DFT results

Calculations on a neutral Se vacancy (site 2 of 5) in In7GaSe5S3 (space group P3m1) (48-atom cell, from the pure elements) with rVV10 yield a formation enthalpy of 1.91 eV.
Calculations on AgCsF3 (space group I4/mcm) with PBEsol yield an average DOS within approximately ±0.4 eV of the Fermi level of 0.251 states/eV per atom.
Calculations on CuNi2Hf (space group I4/mmm) with HISS+SOC yield a calculated E_gap of 0.00 eV.
With optB88-vdW, we obtain for neutral antisite Al on the Mg sublattice in Al4MgCa (space group F-43m) (relative to the pure elements, supercell of 48 atoms) (remark: doubtful: it includes the strain energy of another functional's geometry) a formation enthalpy of 0.60 eV.
With r2SCAN+SOC, we obtain for ZrRh3Zn2 (space group P-3m1) (remark: doubtful: it includes the strain energy of another functional's geometry) an E_form of -0.72 eV/atom.
Calculations on a (010)-oriented AlNb5 surface (space group Cmmm) (13.6 Å thick layer) with HSEsol yield an average DOS within approximately ±0.2 eV of the Fermi level of 0.724 states/eV per atom.
With r2SCAN+D3(BJ)-ATM, we obtain for As on the Sb site in Pd2ZrSb (space group P63/mmc) (1/8 substitution) a substitution energy of 0.23 eV.
Calculations on shcherbinaite (divanadium pentoxide) with PBEsol+DMFT yield a maximum PM-phase persistent d-shell moment of 0.034 μ_B and a maximum equal-time d-shell moment of 1.461 μ_B.
Calculations on neutral antisite Zr on the Sr sublattice in ZrAg2Sr2S5 (space group C2/m) (30-site supercell) with PBEsol (remark: doubtful) yield a calculated maximum gap around the Fermi energy of 0.343 eV.
Calculations on SnPd3NiAg (space group R3m) with PBEsol (remark: doubtful: the cell and its end members may not have kept one structure) yield an energy relative to the composition-weighted average of AgNi4Sn and AgPd4Sn in their F-43m forms of -20.95 meV atom⁻¹.
Calculations on SrMg3Cu (space group P21/m) with PBEsol (remark: without LO-TO splitting) yield an ω_max(Γ) of 273 cm-1.
Calculations on a sheet of SbSeCl (space group P21/m) (2 layers thick) with rVV10 yield an EA of 5.13 eV.
With rMS-RPBEl, we obtain for In2Te3 (space group R-3c) an average DOS within approximately ±0.2 eV of the Fermi level of 0.133 states/eV per atom.
Calculations on a (100)-oriented Au2Pd5V surface (space group I4/mmm) (9.8 Å thick layer) with SOGGA yield a net magnetization of 0.09 μ_B/atom.
Calculations on a (100)-oriented Ni2ScGe2 surface (space group I4/mmm) (3.9 Å thick layer) with r2SCAN yield a WF of 4.51 eV.
Calculations on a (11-20)-oriented AgPd2La3 surface (space group R-3c) (7.7 Å thick layer) with PBEsol (remark: doubtful: the cells may differ in a second way, such as a distortion that only some of them made, so their differences needn't come from the stated change) yield a surface formation energy of 0.86 J/m2.
Calculations on a sheet of Te2As2S (space group R-3m) (2 layers) with r2SCAN+D3(BJ) yield an EA of 3.96 eV.
Calculations on In8Ag (space group I4/mmm) with PET-MAD-S 1.6 (machine-learned potential) yield a lowest q = 0 optical phonon frequency ν_opt (minus sign if imaginary) of 11.69 cm-1.
Calculations on Y2SrF8 (space group C2/m) with DD-PBE0 yield a median optical transition energy of 17.64 eV.
With r2SCAN+rVV10, we obtain for AgAu4Ni (space group P4/mmm) a mean atomic volume of 16.0 Å^3/atom.
Calculations on F on the O site in molybdenum(IV) oxide (MoO2) (space group Fm-3m) (1/32 substitution) with PBEsol yield a substitution energy of 0.62 eV.
Calculations on Mo8Ti (space group C2/m) with PBEsol+DMFT yield a maximum PM-phase persistent d-shell moment of 0.082 μ_B, a maximum equal-time d-shell moment of 1.752 μ_B and a quasi-particle mass in units of the bare band mass of 1.101.
With LDA, we obtain for Mo on the Ge site in dinickel germanide (Ni2Ge) (space group P63/mmc) (dopant: Mo, 25%) an average DOS within approximately ±0.4 eV of the Fermi level of 0.722 states/eV per atom.
With HSE06, we obtain for Ag on the Mg site in CuSc3Mg2 (space group P4/mmm) (1/8 substitution) a substitution energy of -0.26 eV.
Calculations on the (10-10) surface of TiPdAl (space group P63/mmc) (15.4 Å film) with r2SCAN yield an average DOS within approximately ±0.2 eV of the Fermi level of 0.823 states/eV per atom.
Calculations on a (100)-oriented Ga2ZnTi5 surface (space group I4/mmm) (7.9 Å thick layer) with r2SCAN yield an average nearest-neighbor distance ⟨dNN⟩ of 2.715 Å, a film thickness t from the outermost nuclear positions of 6.222 Å and a shortest interatomic distance d_min of 2.658 Å.
Calculations on In5GaAsPSb4 (space group Cm) with AM05 (remark: doubtful: it includes the strain energy of another functional's geometry) yield an energy relative to the composition-weighted average of In5GaAs2Sb4 and In5GaP2Sb4 in their Cm forms of -0.094 meV atom⁻¹.
Calculations on a (110)-oriented InCuPdHf surface (space group F-43m) (6.8 Å thick layer) with r2SCAN yield a surface formation energy of 1.61 J/m2.
Calculations on Zn3Ni2CoIr3Y6 (space group Imm2) with PET-OMat-S (machine-learned potential) yield a VRH shear modulus G of 33.52 GPa, a modulus of elasticity (Hill average) of 90.44 GPa, a Γ-point frequency of the computational cell's topmost phonon branch of 198.8 cm-1, an energy relative to the composition-weighted average of Y2IrCoZn and Y2IrNiZn in their Imm2 forms of -0.970 meV atom⁻¹, a Hill-averaged Poisson ratio of 0.349 and a speed of sound (longitudinal, polycrystalline) of 4.140 km s⁻¹.
Calculations on a (100)-oriented Co3Mn surface (space group I4/mmm) (6.9 Å thick layer) with HSEsol yield a calculated E_gap of 0.00 eV.
With SCAN+rVV10, we obtain for a (110)-oriented NaCl-type barium polonide surface (7.5 Å thick layer) an E_vac − E_VBM of 3.68 eV.
Calculations on vanadium on the Ti site (5-fold site) in titanium(IV) oxide-B (1/12 substitution) with HSE06 yield an a-axis length of 12.15 Å, a lattice constant b of 3.723 Å, a lattice parameter c of 6.519 Å, an average distance from the impurity site to the 5 nearest atoms of 1.889 Å and a volumetric strain based on volume per atom of -0.215 %.